First-principles data

gaseous BH2(AsH3), name: (arsine)dihydridoboron; binary-encounter-Bethe (BEB) theory on G0W0 levels//ωB97X-D3(BJ) (remark: this method missed its lab check); peak total electron-impact ionization cross section 8.83 Å²